DFT results

Calculations on HgCdMg2Se4 (Cm) with r2SCAN meta-GGA yield a hole mass (harmonic mean over directions) of 0.391 m_e, a shear modulus (Hill average) of 16.04 GPa, a Young's modulus (Hill average) of 43.50 GPa, an energy of mixing from MgCdSe2 and MgHgSe2 in the Cm structure of 0.569 meV/atom, a Poisson's ratio (Hill average) of 0.356 and a longitudinal speed of sound in a polycrystal of 3.756 km/s.
With HSE06 hybrid DFT, we obtain for NiSrF4(010) surface (Cmc21) (14.3 Å thick) (remark: not the ground state) a largest spin moment on one atom of 1.798 μB.
Calculations on TiZrN (Pmn21) with DFT (PBEsol) yield a volume of 13.9 Å³/atom.
With DFT-LDA, we obtain for a film with its surfaces parallel to the (100) planes of TaMg2N3 (thickness ≈ 10 Å, indexed as {11-20} in the underlying hexagonal cell) a computed band gap of 2.70 eV.
Calculations on a neutral Hf vacancy (site 1 of 3) in Hf5CrN6 (P2/m) (24-atom cell) with DFT (PBEsol) yield a density of states within about 0.4 eV of the Fermi level of 0.280 states/eV per atom, a spin polarisation near the Fermi level of -9.10 %, a net spin moment of the cell of 3.919 μB and a largest spin moment on one atom of 1.912 μB.
With DFT (PBEsol), we obtain for a neutral Vac_Hf center in HfCoF6 (R-3) (32-atom supercell, elemental reference states) (remark: doubtful) a defect formation energy of 12.94 eV.
With r2SCAN meta-GGA, we obtain for In3PtSc4(110) surface (P4/mmm) (9.1 Å thick) a surface energy of 1.03 J/m2.
Calculations on a neutral Vac_N center in GaZr2N (R3m) (simulation box of 28 atoms) with r²SCAN+D3(BJ) yield a density of states within about 0.4 eV of the Fermi level of 0.508 states/eV per atom.
With r2SCAN meta-GGA, we obtain for a neutral Vac_N center (site 1 of 5) in Ga5InN5Sb (P3m1) (simulation box of 36 atoms) a mean outward shift of the defect site's first shell of neighbours of 0.030 Å and a largest shift of a host atom of 0.062 Å.
Calculations on Mo4W4V3NbTa4 (Amm2) with PET-MAD-S 1.6 (machine-learned potential) yield a transverse speed of sound in a polycrystal of 2.231 km/s and an elastic Debye temperature of 295.6 K.
Calculations on a neutral Pt interstitial in Zr4PtSi (P4/mcc) (24-atom cell, from the pure elements) with PET-MAD-S 1.6 (machine-learned potential) yield a defect formation energy of 1.24 eV.
With mBJ, we obtain for a Pb_Na center in NaHF2 (R-3m) (1 of 8 replaced) a computed widest gap near the Fermi level of 4.062 eV and a computed gap between filled and empty levels of 3.451 eV.
With DFT (PBEsol), we obtain for a neutral Vac_Hf center in HfY2O5 (C2/c) (simulation box of 32 atoms) (remark: doubtful: the cell, or its vacuum, may be too small for this result) a net spin moment of the cell of 2 μB and a largest spin moment on one atom of 0.338 μB.
With HSE06 hybrid DFT, we obtain for Sr4S3(10-11) surface (R-3m) (3.6 Å thick) (remark: doubtful: it includes the strain energy of another functional's geometry) a surface energy of 0.62 J/m2.
With DFT (PBEsol), we obtain for Sn2Ga3PtCa3(10-10) surface (P-62m) (6.2 Å thick) a surface energy of 0.86 J/m2.
With r2SCAN meta-GGA, we obtain for Ga2Co2Ge(10-10) surface (P-3m1) (3.4 Å thick) a surface energy of 1.89 J/m2.